compound  symmetry  functional  remark  top zone-centre optical mode [cm-1]
AlCuAu2  No. 119  EAM (force field)  without LO-TO splitting  242